Computed values

Q: What does r2SCAN+rVV10 give for a shorted capacitor of polar (Pca21) Hf0.5Zr0.5O2 (001) between N-ended TiN(111) electrodes (6 cation planes thick, ordered alloy, rock-salt TiN strained to fit the film, abrupt single-domain model, polarization counted from cubic fluorite, at the interface that the polarization points toward) (remark: not checked against measurements; an electrode reconstructed; the film reconstructed here)?
A: The areal density of Zr(film)–N(electrode) contacts is 7.6 per nm², the shortest distance from a film zirconium atom to an electrode nitrogen atom is 2.28 Å, the mean contact distance between the film's zirconium and the electrode's nitrogen atoms is 2.56 Å, the areal density of Zr(film)–Ti(electrode) contacts is 11.4 per nm², the shortest distance from a film zirconium atom to an electrode titanium atom is 3.13 Å and the mean contact distance between the film's zirconium and the electrode's titanium atoms is 3.49 Å.